DFT results

A neutral tantalum vacancy (VTa) (8-fold site) in Ta4Mn5Al (space group #123) (40-site supercell, all Δμ = 0 relative to the elemental phases) was studied in r2SCAN (remark: doubtful: the reference from which the result counts may be unsound), where its formation enthalpy equals 4.46 eV.